La2Pd4AuAl3 (P-4m2) / r²SCAN / unscreened plasma energy of free electrons: 4.56 eV / least unscreened plasma energy over polarisations: 3.17 eV / lowest plasmon: 11.46 eV / plasmonic quality −ε1/ε2 at 633 nm: 0.62 / sunlight absorbed by an opaque piece: 34 % / daylight through a 10 nm film: 36 %
RbSrIrH6 (F-43m, cubic) / r²SCAN / electron density of states mass: 1.5 m_e / effective density of conduction states at 300 K: 4.4e+19 per cm³ / distance to the next conduction band: 1.90 eV / distance to the next valence band: 0.00 eV
SrRuAl11 (C2/m, monoclinic) / r²SCAN / width of hyperbolic range: 0.00 eV / mean interband ε2 from 800 to 2500 nm: 65
BaMn2As2 (I4/mmm, tetragonal) / r²SCAN / elastic constant (C11): 110 GPa / elastic constant (C12): 14.0 GPa / elastic constant (C13): 30.2 GPa / elastic constant (C33): 80.4 GPa / elastic constant (C44): 23.3 GPa / elastic constant (C66): 31.7 GPa
NiPd12Au6 (R-3, rhombohedral) / r²SCAN / states at the Fermi level: 0.73 per eV per atom
Ni7P3 (R-3, rhombohedral) / r²SCAN / colour CIELAB (L*): 75 / colour CIELAB (a*): 3 / colour CIELAB (b*): 6 / colour CIELAB (C*): 7
C14H20Cl2N4O4 (P-1, triclinic) / r²SCAN with spin–orbit coupling / valence spin splitting: 0.00 meV / valence spin splitting coefficient α: 0.00 eV Å / conduction spin splitting: 0.00 meV / conduction spin splitting coefficient α: 0.00 eV Å
Sc2RuPd (P4/mmm) / r²SCAN / bulk modulus: 137 GPa
Mg30MnFeO32 (P4/mmm, tetragonal) / r²SCAN+U / other spins edge below the valence band top: 0.98 eV / other spins edge above the conduction band bottom: 0.03 eV
BaMg2V2O8 (I41/acd, tetragonal) / r²SCAN / shear modulus: 53.7 GPa / Young's modulus: 135 GPa / Poisson ratio: 0.26 / density: 4.24 g/cm³ / hydrostatic bulk modulus: 92.6 GPa / universal anisotropy index: 0.13
Mg6Bi2AsN (Fm-3m, cubic) / r²SCAN / bulk over shear modulus: 1.68 / longitudinal sound speed: 4.61 km/s / transverse sound speed: 2.66 km/s / mean sound speed: 2.95 km/s / Debye temperature: 320 K / minimum lattice thermal conductivity: 0.74 W/(m K)
Ca2Au3Ga4Al (P-4m2, tetragonal) / r²SCAN / colour CIELAB (L*): 77 / colour CIELAB (a*): 2 / colour CIELAB (b*): 2 / colour CIELAB (C*): 2